DFT results

| Compound | Symmetry | Functional | Result |
|---|---|---|---|
| Hg2Be2SeS3 | Pm | DFT-r2SCAN | average nearest-neighbor distance around S (CN = 2) 2.139 Å; average nearest-neighbor distance around Se (CN = 2) 2.265 Å |
| Au4Mg2SeS7 | P1 | DFT-HSE06 | average nearest-neighbor distance around S (CN = 2) 2.360 Å |
| Ac2Lu2Te5S | Cm | DFT-HSE06 | average nearest-neighbor distance around S (CN = 2) 2.764 Å; average nearest-neighbor distance around Te (CN = 2) 3.010 Å |
| Mg4Ra2Se5S | C2 | DFT-HSE06 | average nearest-neighbor distance around S (CN = 2) 2.527 Å; average nearest-neighbor distance around Se (CN = 2) 2.611 Å |
| Ag2B2S3Se | C2 | DFT-HSE06 | average nearest-neighbor distance around S (CN = 2) 1.937 Å |
| Ag2Ba2SO3 | Fmmm | DFT-r2SCAN | average nearest-neighbor distance around S (CN = 2) 2.352 Å |
| Sb2O2S | P21/m | r²SCAN+D3(BJ) | average nearest-neighbor distance around S (CN = 2) 2.435 Å |
| Ag2B2TeS2Se | C2 | DFT-HSE06 | average nearest-neighbor distance around S (CN = 2) 1.920 Å; average nearest-neighbor distance around Te (CN = 2) 2.330 Å |
| AlKS2 | C2 | DFT-r2SCAN | average nearest-neighbor distance around S (CN = 2) 2.253 Å |
| AlGa2AsS3 | Cm | DFT-HSE06 | average nearest-neighbor distance around S (CN = 2) 2.284 Å |
| InSeS2 | P1 | r²SCAN+D3(BJ) | average nearest-neighbor distance around S (CN = 2) 2.397 Å |
| KAgZn3S4 | Cm | DFT-HSE06 | average nearest-neighbor distance around S (CN = 2) 2.348 Å |
| AlInTeS2 | Cm | r²SCAN+D3(BJ) | average nearest-neighbor distance around S (CN = 2) 2.379 Å; average nearest-neighbor distance around Te (CN = 2) 2.650 Å |